## cubic potassium metatantalate
DD-r2SCANH with spin-orbit coupling results
excess of the least direct gap over the band gap by DD-r2SCANH: 0.57 eV

## barium zirconium oxide (P6_3/mmc)
DD-r2SCANH with spin-orbit coupling results
excess of the least direct gap over the band gap by DD-r2SCANH: 0.00 eV

## SbSe2 (C2/m)
DD-r2SCANH with spin-orbit coupling results
excess of the least direct gap over the band gap by DD-r2SCANH: 0.08 eV

## SmY15O24 (C2)
DD-r2SCANH results
remark: 4f levels left out
excess of the least direct gap over the band gap by DD-r2SCANH: 0.04 eV

## KF (Fm-3m)
DD-r2SCANH results
excess of the least direct gap over the band gap by DD-r2SCANH: 0.00 eV

## In2TeS4 (P42/mcm)
DD-r2SCANH with spin-orbit coupling results
excess of the least direct gap over the band gap by DD-r2SCANH: 0.17 eV

## magnesium orthotellurate (R-3)
DD-r2SCANH with spin-orbit coupling results
excess of the least direct gap over the band gap by DD-r2SCANH: 0.22 eV

## SrTiTeO6 (P-31c)
DD-r2SCANH with spin-orbit coupling results
excess of the least direct gap over the band gap by DD-r2SCANH: 0.12 eV

## Na2Ti3O7-type lithium trititanate
DD-r2SCANH results
excess of the least direct gap over the band gap by DD-r2SCANH: 0.05 eV

## LaGaTeO6 (P-31c)
DD-r2SCANH with spin-orbit coupling results
excess of the least direct gap over the band gap by DD-r2SCANH: 0.05 eV

## Ba3TaAs3O (Pnma)
DD-r2SCANH with spin-orbit coupling results
excess of the least direct gap over the band gap by DD-r2SCANH: 0.03 eV

## BaHfN2 (P4/nmm)
DD-r2SCANH with spin-orbit coupling results
excess of the least direct gap over the band gap by DD-r2SCANH: 0.00 eV

## Be2SnGeAs4 (I-4)
DD-r2SCANH with spin-orbit coupling results
excess of the least direct gap over the band gap by DD-r2SCANH: 0.30 eV

## Ba3Nb2O8 (R-3)
DD-r2SCANH with spin-orbit coupling results
excess of the least direct gap over the band gap by DD-r2SCANH: 0.11 eV

## PrCuS2 (P2_1/c)
DD-r2SCANH results
remark: 4f levels left out
excess of the least direct gap over the band gap by DD-r2SCANH: 0.00 eV

## K2HgO2 (I4/mmm)
DD-r2SCANH with spin-orbit coupling results
excess of the least direct gap over the band gap by DD-r2SCANH: 0.33 eV

## La(HCO2)3 (R3m)
DD-r2SCANH with spin-orbit coupling results
excess of the least direct gap over the band gap by DD-r2SCANH: 0.07 eV

## ferroelectric lithium metatantalate
DD-r2SCANH with spin-orbit coupling results
excess of the least direct gap over the band gap by DD-r2SCANH: 0.02 eV

## Hg3ZnS4 (I-42m)
DD-r2SCANH with spin-orbit coupling results
excess of the least direct gap over the band gap by DD-r2SCANH: 0.00 eV

## K3NaSn3Se8 (P4/nbm)
DD-r2SCANH with spin-orbit coupling results
excess of the least direct gap over the band gap by DD-r2SCANH: 0.00 eV

## CuAl5Se8 (F-43m)
DD-r2SCANH with spin-orbit coupling results
excess of the least direct gap over the band gap by DD-r2SCANH: 0.00 eV

## chalcopyrite copper aluminum selenide
DD-r2SCANH with spin-orbit coupling results
excess of the least direct gap over the band gap by DD-r2SCANH: 0.00 eV

## CaZnF4 (I4_1/a)
DD-r2SCANH with spin-orbit coupling results
excess of the least direct gap over the band gap by DD-r2SCANH: 0.00 eV

## LiSr2NH2 (Pnma)
DD-r2SCANH with spin-orbit coupling results
excess of the least direct gap over the band gap by DD-r2SCANH: 0.10 eV